At the GGA-PBEsol level, hcp Cu shows an electronic density of states near the Fermi level (within about 0.2 eV) of 0.325 states/eV per atom, an average electron speed at the Fermi level of 10.01 10⁵ m/s and an E − E_fcc of 7.89 meV/atom.